First-principles data

(111)-oriented V surface (Im-3m, no. 229), 12.0 Å film by DFT (LDA) => E<sub>vac</sub> − E<sub>F</sub> 4.09 eV; vs expt.: V (Im-3m): work function = 4.41 eV (contact potential)
W2Al, (11-20) film, about 13 Å thick ({110} on the underlying cubic axes), with Pt for the outermost Al by DFT-HSE06 => E<sub>vac</sub> − E<sub>F</sub> 5.14 eV
(110)-oriented Fe<sub>2</sub>GeSi surface (P4/mmm, no. 123), 7.9 Å film by DFT-r2SCAN => E<sub>vac</sub> − E<sub>F</sub> 4.79 eV
(11-20)-oriented Bi<sub>2</sub>SbTe surface (R-3m, no. 166), 11.5 Å film by DFT-PBEsol (remark: doubtful) => E<sub>vac</sub> − E<sub>F</sub> 4.30 eV
ZrTiAs2 (P-3m1), (11-20) surface, 9.2 Å film by DFT-PBEsol => E<sub>vac</sub> − E<sub>F</sub> 4.10 eV
(001)-oriented Au<sub>2</sub>Sn surface (I4/mmm, no. 139), 12.7 Å film by DFT-r2SCAN => E<sub>vac</sub> − E<sub>F</sub> 4.55 eV
(100)-oriented SrRhSn surface (P4/nmm, no. 129), 6.7 Å film by WC => E<sub>vac</sub> − E<sub>F</sub> 2.92 eV
(100)-oriented TiMoSi<sub>4</sub> surface (C2/m, no. 12), 13.5 Å film by r²SCAN-L => E<sub>vac</sub> − E<sub>F</sub> 4.50 eV